Computed values

O on C's site next to interstitial H in 4H-SiC (P63mc) (4H polytype, charge 0, spin 1/2, on the quasi-cubic site of C, about C1 symmetry, nucleus: Si with 4 C at 1.86 to 1.89 Å, 2.93 Å from the atom with the most spin) was studied in HSE (remark: this charge is never the stable one), where its net spin within the atom's Voronoi cell equals 0.029 electrons, its spin-up minus spin-down s occupation in the atom's PAW sphere equals 0.002 electrons, its p contribution to the site's PAW-sphere spin magnetisation equals 0.005 electrons and its d-projected spin magnetization within the atom's PAW sphere equals 0.005 electrons.
Within HSE, Y on Si's site in α-quartz SiO2 (P3221) (charge 0, spin 1/2, about C1 symmetry, nucleus: Y with 6 O at 2.02 to 2.88 Å, part of the defect, 2.59 Å from the atom with the most spin) is found to have a net spin within the atom's Voronoi cell of -0.005 electrons, a spin-up minus spin-down s occupation in the atom's PAW sphere of -0.001 electrons, a p contribution to the site's PAW-sphere spin magnetisation of -0.002 electrons and a d-projected spin magnetization within the atom's PAW sphere of -0.005 electrons.
Ge_Si-Si_i in diamond cubic elemental silicon (Fd-3m, cubic) (charge -1, spin 1/2, about Cs symmetry, nucleus: Si with 4 Si at 2.35 to 2.36 Å, 4.33 Å from the atom with the most spin, mean of 2 alike) was studied in HSE (remark: probably depends on the cell's size; sensitive to the k-mesh), where its net spin within the atom's Voronoi cell equals 0.027 electrons, its spin-up minus spin-down s occupation in the atom's PAW sphere equals 0.010 electrons, its p contribution to the site's PAW-sphere spin magnetisation equals 0.006 electrons and its d-projected spin magnetization within the atom's PAW sphere equals 0.001 electrons.
Ta_i in monoclinic hafnium dioxide (charge -2, spin 1/2, about C1 symmetry, nucleus: Hf with 7 O at 2.09 to 2.26 Å, 2.86 Å from the atom with the most spin) was studied in r²SCAN on HSE06 geometries (remark: this charge is never the stable one), where its net spin within the atom's Voronoi cell equals 0.069 electrons.
Within PBEsol on HSE06 geometries, Mg_Si in β-trisilicon tetranitride (P63/m, hexagonal) (charge -1, spin 1/2, about Cs symmetry, nucleus: Si with 4 N at 1.72 to 1.74 Å, 1.74 Å from the atom with the most spin, mean of 2 alike) is found to have a net spin within the atom's Voronoi cell of 0.005 electrons.
Within PBEsol on HSE06 geometries, V_Ge in argutite (germanium oxide) (charge 0, spin 1, about Cs symmetry, nucleus: Ge with 6 O at 1.78 to 2.13 Å, 2.83 Å from the atom with the most spin) (remark: a lower, rearranged state exists; the state is in doubt; the ground state is unsure) is found to have a net spin within the atom's Voronoi cell of 0.015 electrons.
Fe_Hf in hafnium zirconate (HfZrO4) (Pc, monoclinic) (polar orthorhombic phase, Hf and Zr in alternate (001) planes, charge +2, spin 2, about C1 symmetry, nucleus: Fe with 6 O at 1.79 to 1.94 Å, part of the defect and with the most spin) was studied in DD-PBE0 on HSE06 geometries (remark: a lower, rearranged state exists; the ground state is unsure), where its net spin within the atom's Voronoi cell equals 2.658 electrons.
V_O in monoclinic zirconium oxide (charge +1, spin 1/2, on the O site with 3 Zr at a mean 2.09 Å, about C1 symmetry, nucleus: Zr with 6 O at 2.05 to 2.17 Å, 4.15 Å from the atom with the most spin) was studied in DD-PBE0 on HSE06 geometries, where its net spin within the atom's Voronoi cell equals 0.177 electrons.
Within r²SCAN on HSE06 geometries, N on O's site next to interstitial Zn in wurtzite ZnO (P63mc) (charge +2, spin 1/2, about C1 symmetry, nucleus: Zn with 4 O at 1.92 to 2.26 Å, 1 N at 2.11 Å and 5 Zn at 2.48 to 2.65 Å, part of the defect, 2.11 Å from the atom with the most spin) is found to have a net spin within the atom's Voronoi cell of 0.002 electrons.
P on O's site in InGaZnO4 (P2/m) (Ga and Zn ordered in rows, charge 0, spin 1/2, on the O site with 2 Ga and 2 Zn at a mean 2.03 Å, about Cs symmetry, nucleus: P with 2 Ga at 2.21 Å and 2 Zn at 2.22 to 2.42 Å, part of the defect and with the most spin) was studied in PBEsol on HSE06 geometries (remark: this charge is never the stable one), where its net spin within the atom's Voronoi cell equals 0.488 electrons.
A vacancy of Ge next to a vacancy of Ge in diamond-cubic Ge (Fd-3m) (at the measured lattice, charge -3, spin 1/2, about C1 symmetry, nucleus: Ge with 3 Ge at 2.50 to 2.52 Å, 5.36 Å from the atom with the most spin) was studied in DD-PBE0 on HSE06 geometries (remark: probably depends on the cell's size; sensitive to the k-mesh), where its net spin within the atom's Voronoi cell equals 0.037 electrons.
Within DD-PBE0 on HSE06 geometries, Zn on Al's site in α-Al2O3 (R-3c) (charge +1, spin 1, about C3 symmetry, nucleus: Al with 6 O at 1.84 to 1.98 Å, 1.9 Å from the atom with the most spin, mean of 3 alike) is found to have a net spin within the atom's Voronoi cell of -0.003 electrons.
Fe_Ga-V_N in α-gallium(III) nitride (charge +2, spin 2, about Cs symmetry, nucleus: Ga with 4 N at 1.94 to 1.96 Å, 3.2 Å from the atom with the most spin, mean of 2 alike) was studied in HSE, where its net spin within the atom's Voronoi cell equals 0.010 electrons, its spin-up minus spin-down s occupation in the atom's PAW sphere equals 0.003 electrons, its p contribution to the site's PAW-sphere spin magnetisation equals 0.006 electrons and its d-projected spin magnetization within the atom's PAW sphere equals 0.003 electrons.